[r2SCAN with HSE06 band edges] C-type lanthana, Al substitutional on La (Al_La), Wyckoff position 24d, coordinated by 6 O at an average distance of 2.45 Å (remark: r2SCAN misplaces the host's 4f levels; a charge may not be stable; the host's gap may be too narrow): transition level ε(-1/-2) measured from the VBM = 4.81 eV, transition level ε(-1/-2) measured down from the CBM = 0.11 eV
[G₀W₀@r2SCAN + r2SCAN relaxation energies] rhombohedral LAO, B substitutional on O (B_O) (remark: r2SCAN misplaces the host's 4f levels; the host's gap may be too narrow; not converged with the cell's size; not checked against measurements): transition level ε(+3/+2) measured from the VBM = 3.76 eV, transition level ε(-2/-3) measured from the VBM = 5.12 eV